Simulation summary

Task: estimate the GGA-PBEsol result for the band of the scissor of SbH2 bonded to Ge (one mode per cell) at the reacting site after the step SbH3(g) → SbH2* + H* (at the two atoms of one dimer (bare Ge and bare Ge)) on otherwise H-covered Si(001)-2×1 (2.4 nm² cell) (remark: not checked against measurements; the product may have lower forms).
Answer: infrared band strength per cell for out-of-plane polarisation 0.0 km/mol

Task: estimate the rev-vdW-DF2 result for the band of the antisymmetric deformation of CH3 bonded to N (the lower in wavenumber of 2 such; 2 modes per cell) at the reacting site after the step O-H* + O-Hf(NEtMe)3* → (O)2Hf(NEtMe)2* + HNEtMe (earlier: Hf(NEtMe)4 binds at O-H and loses NEtMe as HNEtMe) on SiO2 (amorphous, surface OH: 4.1 nm⁻²) (cell area 1.5 nm²) (remark: not checked against measurements; one small patch, and a learned potential made the glass; the product may have lower forms).
Answer: infrared band strength per cell for out-of-plane polarisation 7.9 km/mol